Computed values

Compound  Case  Theory  Remark  Result
HF2⁻-induced splitting of the Si–Si linkage in SiH(SiH3)(OH)-SiH3 (a molecular model of silicon) in water with NH4⁺ present  reactants plus 3 explicit H2O, preformed etchant complex conc. 1 M, associative mechanism, alt. to lowest path found  r2SCAN-D4/SMD//B3LYP-D4  this method missed its lab check  ΔG‡ at 25 °C (maximum rise in G from the reactants or any prior minimum) 81.2 kJ/mol
gas-phase dissociative electron attachment e⁻ + CoCp(vtms) → CoCp⁻ + SiMe3(vinyl)  vtms: vinyltrimethylsilane  B2GP-PLYP-D3(BJ)//ωB97X-D3(BJ)  not checked against measurements; spin-contaminated; a structure keeps a stray imaginary mode  0 K thermochemical limit for the reaction 0.72 eV